DFT results

| compound | space group | system | method | remark | energy difference ΔE with respect to the P4mm phase [meV/atom] |
|---|---|---|---|---|---|
| PdPtGe2 | Pmc2_1 | - | PBE | doubtful: it includes the strain energy of another functional's geometry | -68.99 |
| In2AsSb | P4mm | started as Pmm2 | TPSS | doubtful: it includes the strain energy of another functional's geometry | 0.02 |
| SrTiO3 | R3m | - | PBE | - | -0.38 |
| cubic PbZrO3 | - | started as Pmmm | PBE | doubtful: it includes the strain energy of another functional's geometry | 37.32 |
| BiScO3 | Pm-3m | - | SCAN | doubtful: it includes the strain energy of another functional's geometry | 248.7 |
| cubic BaTiO3 | Pm-3m | started as Pm-3m | PBE | - | 11.62 |
| CaPbNb2O6 | P4/mmm | - | SCAN | doubtful: it includes the strain energy of another functional's geometry | 3.62 |
| AgBiO2 | R-3m | - | LDA | - | -117.5 |
| 2H-CuInO2 | P63/mmc | - | r2SCAN | - | -487.9 |
| Pb2ZrSnO6 | R3m | - | LDA | doubtful: it includes the strain energy of another functional's geometry | -21.25 |
| L10 NiFe | P4/mmm | - | PET-OMat-S (machine-learned potential) | - | -27.33 |
| cubic PbTiO3 | - | started as Pm-3m | SCAN | - | 28.48 |
| Ba2ZrTiO6 | Fm-3m | - | PW91 | doubtful: it includes the strain energy of another functional's geometry | 5.10 |
| Pb2SnTiO6 | P4mm | started as Cm | PBEsol | - | 0.00 |
| NaBiO2 | P2_1/m | - | MACE-MPA-0 (machine-learned potential) | - | -45.36 |